First-principles data

In5N2PAs2(100) surface (Imm2), 7.8 Å thick
functional: mBEEF
ionization potential (IP): 5.38 eV

Sc2Cu2Sn (P4/mbm), (101) surface, 7.8 Å film
functional: HSE12s
remark: doubtful: it includes the strain energy of another functional's geometry
E_surf: 1.40 J/m²

Cs2SiH6(11-20) surface (P-3m1), 11.5 Å thick
functional: PBEsol
calculated electronic band gap: 1.80 eV

intermetallic Sc2Pt9Ni (P4/mmm), Au_Pt defect (site 1 of 4), 1 out of 18
functional: PBEsol
electronic DOS in a window of about ±0.4 eV centered on the Fermi energy: 0.980 states/eV per atom
spin polarization ratio near the Fermi energy: -8.14 %

Sr3SeTe2 (Immm)
functional: mBEEF
remark: doubtful
electron effective mass m*: 0.40 m_0

intermetallic SrGa6 (P4/mmm)
functional: HSE06
electronic DOS in a window of about ±0.4 eV centered on the Fermi energy: 0.241 states/eV per atom

intermetallic Ag2Cu2Al (P3m1), neutral Al_Cu defect (site 2 of 4), 40 atoms per supercell
functional: r2SCAN
electronic DOS in a window of about ±0.4 eV centered on the Fermi energy: 0.257 states/eV per atom

lanthanum gold germanide LaAuGe (P-6m2), (11-20) facet, 11.0 Å thick
functional: PET-MAD-S 1.6 (machine-learned potential)
E_surf: 1.19 J/m²

ordered CaAuMg0.5Zn1.5Ga (C2)
functional: WC
electronic DOS in a window of about ±0.4 eV centered on the Fermi energy: 0.424 states/eV per atom

Hf4SnS7Se3 (P3m1), neutral v_Hf defect (site 3 of 4), 45-atom supercell, referenced to the pure elements
functional: r2SCAN+D3(BJ)
defect formation energy: 7.90 eV

ordered ZrPtSn0.25Ge0.25Si0.5 (Pm)
functional: PBE0
θD from elastic constants: 339.8 K

La2Cr2CSi2(100) surface (I4/mmm), 9.9 Å thick
functional: PBEsol
E_surf: 1.52 J/m²

LuInTeSe (Cm)
functional: PBEsol
harmonic average of the effective mass of holes over crystal directions: 0.432 m_0

Ga8Te3Se4S (P1)
functional: HSE06+D3(BJ)
calculated largest energy gap near the Fermi level: 1.055 eV
calculated occupied-unoccupied gap: 1.055 eV

full-Heusler Co2FeSi, Mg_Fe defect, 1 out of 8
functional: PBEsol
electronic DOS in a window of about ±0.4 eV centered on the Fermi energy: 0.990 states/eV per atom
spin polarization ratio near the Fermi energy: -61.68 %
total spin magnetic moment of the cell: 38.54 μ_B
maximum site-projected spin moment: 2.730 μ_B

Sr3GeO (Imma), As_Ge defect, 1 out of 8
functional: r2SCAN+D3(BJ)
remark: doubtful
total spin magnetic moment of the cell: 0.500 μ_B
maximum site-projected spin moment: 0.015 μ_B

CdAt2, neutral At_Cd defect in a sheet, astatine-rich, 36 atoms/cell
functional: r2SCAN
defect formation energy: 0.46 eV

intermetallic Pt4Cu3(100) surface (I4/mmm), 6.8 Å thick
functional: HISS
electronic DOS in a window of about ±0.2 eV centered on the Fermi energy: 0.357 states/eV per atom

VFePt2 (P4/mmm), neutral V vacancy, 32-atom cell, from the pure elements
functional: r2SCAN
remark: doubtful
defect formation energy: 1.84 eV

platinum silver selenide Pt2AgSe3 (P-3m1), neutral Ag_Pt defect (6-fold site), 36-atom supercell, referenced to the pure elements
functional: r2SCAN
defect formation energy: 1.09 eV

Al6As5Sb (Pmm2), neutral v_Al defect (site 2 of 4), 48-atom supercell, referenced to the pure elements
functional: HSE06
remark: doubtful: it includes the strain energy of another functional's geometry
defect formation energy: 5.17 eV

Mg6Pt5Ag (P2/m), (001) surface, 13.7 Å film
functional: HSE06
remark: doubtful: it includes the strain energy of another functional's geometry
E_surf: 1.27 J/m²

calcium silver gold arsenide Ca2AgAuAs2 (P-6m2)
functional: r2SCAN
E_f: -0.93 eV/atom

B2 RuAl, Bi_Ru defect, 1 out of 16
functional: PBEsol
substitutional energy: 2.53 eV

intermetallic Sc4TiIr5 (P4/mmm)
functional: PET-OMAD-S (machine-learned potential)
stiffness matrix element C44: 88.89 GPa
Poisson's ratio νH in the Hill approximation: 0.336
longitudinal sound velocity vl (polycrystalline): 4.552 km s⁻¹
transverse acoustic velocity vT in polycrystalline form: 2.263 km s⁻¹
θD from elastic constants: 300.4 K

intermetallic Fe5Pt4Pd (P4/mmm)
functional: r2SCAN
bulk elastic modulus: 206 GPa

ordered Cd0.6Hg0.4S (Imm2)
functional: Stillinger-Weber (force field)
bulk elastic modulus: 64 GPa

In2GaP2As(010) surface (Cm), 8.2 Å thick
functional: PBEsol
ionization potential (IP): 5.13 eV

intermetallic Ti4Ir2Co(0001) surface (R-3m), 13.8 Å thick
functional: r2SCAN
calculated electronic band gap: 0.00 eV

intermetallic CrRh2Sn (P4/mmm), Ni_Cr defect, 1 out of 8
functional: PBEsol
electronic DOS in a window of about ±0.4 eV centered on the Fermi energy: 0.786 states/eV per atom
spin polarization ratio near the Fermi energy: 51.61 %
total spin magnetic moment of the cell: 23.28 μ_B
maximum site-projected spin moment: 3.162 μ_B

Hf3Rh2NiInAl2 (Cm), neutral v_Al defect, 27-atom supercell, referenced to the pure elements
functional: r2SCAN
defect formation energy: 3.12 eV

tungsten arsenide W5As4, slab cut parallel to the (110) plane, ~14 Å thick, outermost As replaced by Bi
functional: HSE06
electronic DOS in a window of about ±0.2 eV centered on the Fermi energy: 0.378 states/eV per atom